We ran LDA on NiIr3 in P4/mmm (remark: without LO-TO splitting) and found that its highest phonon wavenumber at q = 0 (without LO–TO splitting) is 258 1/cm. When Ba2N in R-3m (+3% biaxial strain in the (0001) plane, other dimensions held) is calculated with optB88-vdW (remark: without LO-TO splitting), the highest phonon wavenumber at q = 0 (without LO–TO splitting) is 300 1/cm. When cubic ReO3 in Pm-3m (at 5 GPa) is calculated with PBE (remark: without LO-TO splitting), the highest phonon wavenumber at q = 0 (without LO–TO splitting) is 740 1/cm. When CsCl-type IrAl is calculated with PBE (remark: without LO-TO splitting), the highest phonon wavenumber at q = 0 (without LO–TO splitting) is 278 1/cm. We ran r2SCAN on NbWSi4 in Cmmm (remark: without LO-TO splitting) and found that its highest phonon wavenumber at q = 0 (without LO–TO splitting) is 402 1/cm. When InGaNSb in R3m is calculated with MACE-MPA-0 (machine-learned potential) (remark: without LO-TO splitting), the highest phonon wavenumber at q = 0 (without LO–TO splitting) is 465 1/cm. When hcp yttrium in P63/mmc ((0001) plane strained biaxially by +1%) is calculated with PET-OMat-S (machine-learned potential) (remark: without LO-TO splitting), the highest phonon wavenumber at q = 0 (without LO–TO splitting) is 147 1/cm. When LiGa2Sn in Fm-3m is calculated with PBEsol (remark: without LO-TO splitting), the highest phonon wavenumber at q = 0 (without LO–TO splitting) is 199 1/cm.